Compound, Space group, Theory, Absorption cross section per unit volume of a small sphere in water from 400 to 700 nm [μm²/μm³], Absorption cross section per unit volume of a small sphere in water from 700 to 1350 nm [μm²/μm³]
AgSbSe4Sn2, #10, r²SCAN+rVV10, 13, 3.1
Al2CuZr2, #12, r2SCAN, 19, 5.7
BaCaAu10, Pmmm, r2SCAN, 28, 6.4
GaNbPd2, #123, r2SCAN, 17, 5.3
AuCaPdY, #38, r2SCAN, 26, 6.7
AuLaSn2, #11, r2SCAN, 12, 4.1
As3Cd4Na, #166, r2SCAN, 8.4, 2.0
Cu3Ga2, C2/m, r2SCAN, 15, 2.8
AuBaSrZn, #216, r2SCAN, 44, 8.5
HgRbTe, #44, r²SCAN+rVV10, 13, 4.9
PtRh2Ru, #123, r2SCAN, 6.7, 1.3
As2NbNi, #62, r2SCAN, 12, 4.9
AuBiAs, P3m1, r2SCAN, 5.8, 1.5
AgTiZn2, #225, r2SCAN, 17, 6.0
B4Ni4Zr, #137, r2SCAN, 18, 5.8
As2MgNi2, #12, r2SCAN, 17, 6.5
Cu4Ge3La2Zn, #115, r2SCAN, 18, 7.6
Mn5TaTi4, #123, r2SCAN, 9.7, 5.5
Al4IrY, #63, r2SCAN, 14, 4.6
BaIrB, Cmce, r2SCAN, 16, 6.1
Mo2Nb3W2, #2, r2SCAN, 11, 3.8
Al5LaRh, #123, r2SCAN, 15, 5.8
Hf3Zn2Al4, C2/m, r2SCAN, 11, 5.6
Au3CaGe, #129, r2SCAN, 25, 4.9